Calculated properties

Calculations on HBr adsorbed on bare TiC(100) (coverage 0.82 per nm², intact) with r²SCAN+rVV10 (remark: at best metastable, as a reacted form is lower in r2SCAN+rVV10) yield a shortest bond length between an Br atom of the adsorbate and an Ti atom of the surface of 3.01 angstrom and a largest change in Br-H bond length on adsorption of 0.006 angstrom.